First-principles data

At the r2SCAN+DMFT at 600 K with U = 5.8 eV, J = 1.1 eV and a fixed double counting, paramagnetic, from the conductivity under 0.5 eV level, Hf2NbMn8Al (P3m1, trigonal) (u: 5.8, j: 1.1, double counting: fixed, bands: r2scan, kelvin: 600, wavelength: 5000) shows a DMFT plasma frequency from the optical conductivity below 0.5 eV of 3.90 eV. At the r2SCAN+DMFT at 600 K with a fixed double counting, paramagnetic, from the conductivity under 0.5 eV level, Tb2Fe17C2 (C2/m, monoclinic) shows a DMFT plasma frequency from the optical conductivity below 0.5 eV of 4.57 eV.